Formula  Space group  Functional  Result  experimental value
AgMnSe₂O₈  #2  HSE06  Young's modulus in HSE06 45 GPa; shear modulus 17.9 GPa; bulk modulus in HSE06 31 GPa; polycrystalline Poisson's ratio 0.261  -
Ni6CoMn8O23F  P1  HSE06  Young's modulus in HSE06 248 GPa; shear modulus in HSE06 97 GPa; bulk modulus in HSE06 188 GPa; Young's modulus along the stiffest direction 303 GPa  -
Be₃MgSiB₃P₃O₁₈  #188  HSE06  Young's modulus in HSE06 264 GPa; shear modulus in HSE06 104 GPa; bulk modulus in HSE06 189 GPa; Young's modulus over density 93.5 GPa cm³/g  -
nickel cobalt oxide (Ni₃CoO₄)  #65  HSE06  Young's modulus in HSE06 258 GPa; shear modulus in HSE06 100 GPa; bulk modulus 207 GPa  -
TiBa₂Si₂O₈  #100  HSE06  Young's modulus in HSE06 98 GPa; shear modulus 37.2 GPa; bulk modulus in HSE06 88 GPa; polycrystalline Poisson's ratio 0.316  shear modulus 43.3 GPa (fresnoite, 298 K, isotropic average), bulk modulus 77.6 GPa (fresnoite, 298 K, adiabatic)
SiP2O7  P63/m  HSE06  Young's modulus in HSE06 174 GPa; shear modulus in HSE06 74 GPa; bulk modulus in HSE06 91 GPa; Young's modulus over density 60.9 GPa cm³/g  -
magnesium beryllium oxide (MgBe₃O₄)  #31  HSE06  Young's modulus in HSE06 274 GPa; shear modulus in HSE06 108 GPa; bulk modulus in HSE06 193 GPa; Young's modulus over density 90.0 GPa cm³/g  -
Al₂SiO₅  #59  HSE06  Young's modulus in HSE06 296 GPa; shear modulus in HSE06 122 GPa; bulk modulus in HSE06 170 GPa; Young's modulus over density 81.5 GPa cm³/g  Al2SiO5 (sillimanite, Pnma): Young's modulus 236 GPa (single crystal, isotropic average), shear modulus 95.1 GPa (single crystal, Voigt average of single-crystal stiffnesses, Brillouin scattering), bulk modulus 164 GPa (with K' = 5.0)